[RPBE on rescaled PBEsol geometries] RuAl (space group Pm-3m), adsorbed atomic Cl on the (110) surface, unreconstructed, with the step along [1-11], on the vicinal (5 4 -1) surface with terraces 10.9 Å wide, one Cl per 10.3 Å of step (remark: the same calculation in r2SCAN+rVV10 missed its lab check): terrace-to-step segregation energy (lowest-energy site on each, positive for enrichment at steps) = 0.41 eV, shift in step-edge energy per unit length for terrace-to-step transfer of chlorine = -39 meV/Å, log₁₀(θ_step/θ_terrace) for the most favorable step and terrace sites in the dilute Boltzmann limit at 25 °C = 6.9, log₁₀(θ_step/θ_terrace) for the most favorable step and terrace sites in the dilute Boltzmann limit at 200 °C = 4.4, log₁₀(θ_step/θ_terrace) for the most favorable step and terrace sites in the dilute Boltzmann limit at 400 °C = 3.1
[PBEsol] Ru (space group P63/mmc), adsorbed atomic P on the (0001) surface, unreconstructed, with the A step (close-packed, with a square microfacet), on the vicinal (01-19) surface with terraces 10.5 Å wide on average, between A and B steps in turn, one P per 8.1 Å of step (remark: the same calculation in r2SCAN+rVV10 missed its lab check): terrace-to-step segregation energy (lowest-energy site on each, positive for enrichment at steps) = 0.85 eV, shift in step-edge energy per unit length for terrace-to-step transfer of phosphorus = -105 meV/Å, log₁₀(θ_step/θ_terrace) for the most favorable step and terrace sites in the dilute Boltzmann limit at 25 °C = 14.3, log₁₀(θ_step/θ_terrace) for the most favorable step and terrace sites in the dilute Boltzmann limit at 200 °C = 9.0, log₁₀(θ_step/θ_terrace) for the most favorable step and terrace sites in the dilute Boltzmann limit at 400 °C = 6.3